Computed values

Crystal	Space group	System	Functional	Remark	a_iso(⁹¹Zr) [MHz]
monoclinic ZrO2	P21/c	N on O's site next to Ti on Zr's site, charge +2, spin 1/2, on the O site with 3 Zr at a mean 2.09 Å, about C1 symmetry, nucleus: Zr with 7 O at 2.07 to 2.28 Å, 3.12 Å from the atom with the most spin	PBEsol on HSE06 geometries	hardly checked against measurements for such a metal; the isotropic part is numerically unsure by about 3 MHz; the isotropic part lacks core polarization	-15.6